DFT results

harmonic transition-state theory on rev-vdW-DF2 predicts that the reaction MoO2(CH3C(O)CHC(CH2)O)(acac)* → MoO2(acac)* + CH3C(O)CHC(CH2)O* on Mo(321) (acac: acetylacetonate) (remark: this method missed its lab check on barriers; the barrier may be far too high, as the path may not begin at the reactant's lowest pose; an earlier saddle may be higher) has a decadic logarithm of the forward rate coefficient in s⁻¹ at 200 °C of 5.6, a decadic logarithm of the forward rate coefficient in s⁻¹ at 300 °C of 7.0, a decadic logarithm of the forward rate coefficient in s⁻¹ at 400 °C of 8.0 and a log10 of the reverse rate constant in s⁻¹ at 300 °C, per site at unit coverages of -2.8.
harmonic transition-state theory on RPBE//rev-vdW-DF2 predicts that O–O bond breaking (O₂* → 2 O*) on Rh(111) at an acac precoverage of 1.9 per nm² (1.57 nm² cell, acac: acetylacetonate) has a decadic logarithm of the forward rate coefficient in s⁻¹ at 200 °C of 12.0, a decadic logarithm of the forward rate coefficient in s⁻¹ at 300 °C of 12.2, a decadic logarithm of the forward rate coefficient in s⁻¹ at 400 °C of 12.3 and a log10 of the reverse rate constant in s⁻¹ at 300 °C, per site at unit coverages of -7.8.
harmonic transition-state theory on RPBE//rev-vdW-DF2 gives the reaction PH* → H* + P* on Ir(111) (remark: the saddle is mainly another motion than the bond's breaking) a decadic logarithm of the forward rate coefficient in s⁻¹ at 200 °C of 9.0, a decadic logarithm of the forward rate coefficient in s⁻¹ at 300 °C of 9.8, a decadic logarithm of the forward rate coefficient in s⁻¹ at 400 °C of 10.3 and a log10 of the reverse rate constant in s⁻¹ at 300 °C, per site at unit coverages of 4.7.
harmonic transition-state theory on rev-vdW-DF2 predicts that the surface reaction CHCHCHCHCH* + O* ⟶ CHCHCHCHC* + OH* on the Ru(101̄1) slab (remark: this method missed its lab check on barriers) has a log10 of the site-normalized forward rate constant in s⁻¹ at unit coverages, 200 °C of 0.5, a log10 of the site-normalized forward rate constant in s⁻¹ at unit coverages, 300 °C of 2.7, a log10 of the site-normalized forward rate constant in s⁻¹ at unit coverages, 400 °C of 4.3 and a log10 of the reverse rate constant in s⁻¹ at 300 °C, per site at unit coverages of 1.9.
harmonic transition-state theory on optB88-vdW//rev-vdW-DF2 gives the reaction Mo(Cp)* + H* → Mo* + CpH* on Si-terminated tetragonal MoSi2(112) (remark: the same calculation in rev-vdW-DF2 missed its lab check on barriers; the saddle is only one stage's, and another may be higher; a much lower path may exist; DFT didn't follow the whole path) a log10 of the site-normalized forward rate constant in s⁻¹ at unit coverages, 200 °C of -17.2, a log10 of the site-normalized forward rate constant in s⁻¹ at unit coverages, 300 °C of -12.0, a log10 of the site-normalized forward rate constant in s⁻¹ at unit coverages, 400 °C of -8.3 and a log10 of the reverse rate constant in s⁻¹ at 300 °C, per site at unit coverages of 6.7.